{"compound": "TiV2W", "space_group": "Immm", "system": "-1% biaxial strain in the (100) plane", "method": "DFT-HSE06", "density of states within about 0.2 eV of the Fermi level [states/eV per atom]": 0.956, "mean Fermi velocity [10⁵ m/s]": 3.968, "energy relative to the unstrained cell [meV/atom]": 2.731, "mean in-plane stress, positive in tension [GPa]": -3.049}
{"compound": "Ge2Ga2Te5", "space_group": "P-3m1", "method": "MS2", "density of states within about 0.2 eV of the Fermi level [states/eV per atom]": 0.341}
{"compound": "Ta5Nb2", "space_group": "I4/mmm", "system": "-4.5% (001) biaxial strain, out-of-plane dimension fixed", "method": "DFT-r2SCAN", "density of states within about 0.2 eV of the Fermi level [states/eV per atom]": 1.191, "energy relative to the unstrained cell [meV/atom]": 110.8, "mean in-plane stress, positive in tension [GPa]": -23.88}
{"compound": "Mn2Ru5Co", "space_group": "P3m1", "method": "DFT-PBEsol", "density of states within about 0.2 eV of the Fermi level [states/eV per atom]": 1.045, "spin polarisation near the Fermi level [%]": 3.62, "largest spin moment on one atom [μB]": 0.597}
{"compound": "Co5Pb", "space_group": "Cmmm", "method": "BEEF-vdW", "density of states within about 0.2 eV of the Fermi level [states/eV per atom]": 1.288, "spin polarisation near the Fermi level [%]": -71.21, "largest spin moment on one atom [μB]": 1.615}
{"compound": "Zr2Ta2NbCo", "space_group": "C2/m", "method": "SCAN", "remark": "doubtful: the average over energy may be far from the value at the Fermi level itself, and can even change the other way", "density of states within about 0.2 eV of the Fermi level [states/eV per atom]": 0.684}
{"compound": "TaRu", "space_group": "Cmcm", "method": "DFT-r2SCAN", "density of states within about 0.2 eV of the Fermi level [states/eV per atom]": 0.602, "mean Fermi velocity [10⁵ m/s]": 4.251}
{"compound": "Sr2AuSn", "space_group": "Amm2", "system": "on the lattice of Sr2AuAl", "method": "DFT-r2SCAN", "density of states within about 0.2 eV of the Fermi level [states/eV per atom]": 0.661, "mean Fermi velocity [10⁵ m/s]": 3.860, "shear modulus (Hill average) [GPa]": 12.72, "Young's modulus (Hill average) [GPa]": 34.74, "Poisson's ratio (Hill average)": 0.365, "longitudinal speed of sound in a polycrystal [km/s]": 3.054}
{"compound": "Co3CuIn4", "space_group": "P3m1", "method": "rVV10", "density of states within about 0.2 eV of the Fermi level [states/eV per atom]": 1.002, "spin polarisation near the Fermi level [%]": -62.60, "largest spin moment on one atom [μB]": 1.774}
{"compound": "MoPt3", "space_group": "Pmmn", "method": "DFT (LDA)", "density of states within about 0.2 eV of the Fermi level [states/eV per atom]": 0.727}
{"compound": "L12 Fe3Ga", "space_group": "Pm-3m", "system": "-0.75% uniaxial strain along [111]", "method": "DFT-r2SCAN", "density of states within about 0.2 eV of the Fermi level [states/eV per atom]": 0.389, "mean Fermi velocity [10⁵ m/s]": 3.608, "spin polarisation near the Fermi level [%]": -42.13, "largest spin moment on one atom [μB]": 2.572, "energy relative to the unstrained cell [meV/atom]": 0.494, "uniaxial stress, positive in tension [GPa]": -2.439, "lab value": "unstrained Fe3Ga (Fm-3m): ordered moment = 2.18 μB (for Fe, 298 K, site D)"}
{"compound": "Mg5PdIn2", "space_group": "I4/mmm", "method": "mBEEF", "remark": "doubtful", "density of states within about 0.2 eV of the Fermi level [states/eV per atom]": 0.315}